- SiO2 on Si(110), Si atom (bonded to 1 H at 1.52 Å, 1 O at 1.72 Å and 3 Si at 2.35 to 2.43 Å; bonded to the added H; 0.5 Å into the Si from the interface) at interstitial H (charge -1; 0.1 Å into the Si from the interface) in a stack: PBEsol ΔSCF on HSE06 geometries (remark: atoms' shifts narrowly missed their lab check; one small model of the interface; the frozen core made Si's shifts 12% too large in test molecules) Si 2p core-level binding-energy shift ΔE_B from the average peak position inside the pristine silicon -0.12 eV, initial-state term of the Si 2p XPS chemical shift, measured from the mean peak position within the Si layer of the defect-free model -0.49 eV, Si 2p XPS shift, screening part (ref. average peak position inside defect-free silicon) 0.37 eV